With DFT (PBE), we obtain for In5Ga3Al2Sb10 in Pm a mixing energy relative to Ga4AlSb5 and In4AlSb5 in the Cm structure of 7.577 meV per atom.